With DFT-LDA, we obtain for TiSi2O6 in #21 an energy of formation of -3.2 eV per atom.
With PW91, we obtain for MnCu2In in #225 an energy of formation of 0.1 eV per atom.
Calculations on B2 TiAl in Pm-3m with TPSS (remark: doubtful: it includes the strain energy of another functional's geometry) yield an energy of formation of -0.3 eV per atom. Experimentally, TiAl (P4/mmm) has a formation enthalpy of -72.8 kJ/mol (298 K).
Calculations on SnSi2Ge3 in #156 with DFT (PBE) yield an energy of formation of 0.1 eV per atom.